First-principles data

Crystal & Symmetry & System & Functional & Result \\
\hline
MnNi3Al2Zn2 & P4mm & 2 + 2 superlattice & MACE-MPA-0 (machine-learned potential) & arithmetic mean of the Voigt and Reuss shear moduli 53.82 GPa; VRH-averaged elastic modulus E 142.7 GPa; frequency of the highest optical mode at Γ in the computed cell 306.2 cm-1; ν$_H$ 0.326; longitudinal sound velocity v$_l$ (polycrystalline) 5.473 km s⁻¹; transverse wave speed c$_T$ in a polycrystalline solid 2.783 km s⁻¹ \\
trigonal Pb$_4$GeCSn$_2$ & #156 & periodic 1/1 multilayer & PET-OMAD-S (machine-learned potential) & arithmetic mean of the Voigt and Reuss shear moduli 7.91 GPa; VRH-averaged elastic modulus E 22.22 GPa; c$_{11}$ 45.51 GPa; c$_{12}$ 35.39 GPa; c$_{13}$ 30.42 GPa; c$_{33}$ 64.09 GPa \\
orthorhombic Rh$_2$SiGe & #26 & periodic 1/1 multilayer & SevenNet-0 (machine-learned potential) & arithmetic mean of the Voigt and Reuss shear moduli 41.79 GPa; VRH-averaged elastic modulus E 115.3 GPa; frequency of the highest optical mode at Γ in the computed cell 325.6 cm-1; ν$_H$ 0.379; longitudinal sound velocity v$_l$ (polycrystalline) 4.987 km s⁻¹; transverse wave speed c$_T$ in a polycrystalline solid 2.198 km s⁻¹ \\
tetragonal SnHfLaKO$_6$ & #99 & periodic 1/1 multilayer & MACE-MPA-0+D3(BJ) (machine-learned potential) & arithmetic mean of the Voigt and Reuss shear moduli 90.08 GPa; VRH-averaged elastic modulus E 228.9 GPa; frequency of the highest optical mode at Γ in the computed cell 768.8 cm-1; ν$_H$ 0.271; longitudinal sound velocity v$_l$ (polycrystalline) 6.421 km s⁻¹; transverse wave speed c$_T$ in a polycrystalline solid 3.600 km s⁻¹ \\
monoclinic PdPtSiGe & #7 & periodic 2/2 multilayer & PET-OMAD-S (machine-learned potential) & arithmetic mean of the Voigt and Reuss shear moduli 52.80 GPa; VRH-averaged elastic modulus E 142.4 GPa \\
tetragonal GaAlP$_2$ & #115 & periodic 1/1 multilayer & LAK & arithmetic mean of the Voigt and Reuss shear moduli 59.44 GPa; VRH-averaged elastic modulus E 145.9 GPa; ν$_H$ 0.227; Vickers hardness H$_V$ from an empirical formula 8.975 GPa; longitudinal sound velocity v$_l$ (polycrystalline) 7.307 km s⁻¹; transverse wave speed c$_T$ in a polycrystalline solid 4.341 km s⁻¹ \\
zinc-blende AlP & F-43m & - & LDA & arithmetic mean of the Voigt and Reuss shear moduli 47.15 GPa; VRH-averaged elastic modulus E 119.8 GPa; c$_{11}$ 129.7 GPa; c$_{12}$ 65.33 GPa; c$_{44}$ 60.90 GPa; ν$_H$ 0.270 \\
tetragonal SnHfBaSrO$_6$ & #99 & periodic 1/1 multilayer & MACE-MPA-0 (machine-learned potential) & arithmetic mean of the Voigt and Reuss shear moduli 89.56 GPa; VRH-averaged elastic modulus E 223.1 GPa; frequency of the highest optical mode at Γ in the computed cell 719.7 cm-1; ν$_H$ 0.246; longitudinal sound velocity v$_l$ (polycrystalline) 6.098 km s⁻¹; transverse wave speed c$_T$ in a polycrystalline solid 3.541 km s⁻¹ \\
SiGe & Pmma & 4 + 4 superlattice & PBE & arithmetic mean of the Voigt and Reuss shear moduli 54.55 GPa; VRH-averaged elastic modulus E 131.6 GPa \\
triclinic Mo$_2$NbTaAs$_4$ & #2 & periodic 2/2 multilayer & PET-MAD-S 1.6 (machine-learned potential) & arithmetic mean of the Voigt and Reuss shear moduli 71.29 GPa; VRH-averaged elastic modulus E 182.7 GPa \\
orthorhombic AgNaCl$_2$ & #47 & periodic 3/3 multilayer & PBEsol & arithmetic mean of the Voigt and Reuss shear moduli 11.22 GPa; VRH-averaged elastic modulus E 30.61 GPa; ν$_H$ 0.363; longitudinal sound velocity v$_l$ (polycrystalline) 3.624 km s⁻¹; transverse wave speed c$_T$ in a polycrystalline solid 1.678 km s⁻¹; Debye temperature Θ$_D$ from the average sound velocity 203.9 K \\
monoclinic Ga$_4$SbPAs$_2$ & #6 & periodic 1/1 multilayer & PET-OMat-S (machine-learned potential) & arithmetic mean of the Voigt and Reuss shear moduli 36.54 GPa; VRH-averaged elastic modulus E 90.41 GPa \\
Li2SrTaNbO7 & P4/mmm & 2 + 2 superlattice & SevenNet-l3i5 (machine-learned potential) & arithmetic mean of the Voigt and Reuss shear moduli 67.31 GPa; VRH-averaged elastic modulus E 167.4 GPa \\
trigonal IrAgCo$_6$ & #164 & periodic 2/2 multilayer & PET-OMat-S (machine-learned potential) & arithmetic mean of the Voigt and Reuss shear moduli 64.06 GPa; VRH-averaged elastic modulus E 170.5 GPa; ν$_H$ 0.331; longitudinal sound velocity v$_l$ (polycrystalline) 4.788 km s⁻¹; transverse wave speed c$_T$ in a polycrystalline solid 2.406 km s⁻¹; Debye temperature Θ$_D$ from the average sound velocity 348.4 K \\
orthorhombic Ga$_3$Al$_3$P$_2$As$_4$ & #31 & periodic 2/2 multilayer & GFN1-xTB (tight binding) & arithmetic mean of the Voigt and Reuss shear moduli 30.62 GPa; VRH-averaged elastic modulus E 79.27 GPa \\
hexagonal MoWSe$_4$ & #187 & - & GFN1-xTB (tight binding) & arithmetic mean of the Voigt and Reuss shear moduli 29.73 GPa; VRH-averaged elastic modulus E 74.28 GPa; c$_{11}$ 152.9 GPa; c$_{12}$ 25.51 GPa; c$_{13}$ 9.90 GPa; c$_{33}$ 76.71 GPa \\